First-principles data

According to r²SCAN, a (120)-oriented orthorhombic LiAlS2 surface [Pna2_1] has a surface energy of 0.68 J/m2. At the r2SCAN+rVV10 level, pyrite-type ZnSe2 [Pa-3] shows a bulk modulus of 70 GPa. At the r2SCAN+U level, Ca2VO3 [C2/m] (temperature: 300) (remark: without scattering by spins) shows a lattice thermal conductivity in its best direction at 300 K by the Boltzmann equation in r2SCAN+U of 22.08 W/(m K), a mean lattice thermal conductivity with one isotope of each element at 300 K by the Boltzmann equation in r2SCAN+U of 20.90 W/(m K), a lattice thermal conductivity along a at 300 K by the Boltzmann equation in r2SCAN+U of 21.78 W/(m K), a lattice thermal conductivity along b at 300 K by the Boltzmann equation in r2SCAN+U of 19.97 W/(m K) and a lattice thermal conductivity along c at 300 K by the Boltzmann equation in r2SCAN+U of 20.71 W/(m K). At the r2SCAN+rVV10 level, a (40-1)-oriented monoclinic TeSe4I surface [C2/m] (remark: perhaps lowered by a distortion) shows a surface energy of 0.24 J/m2.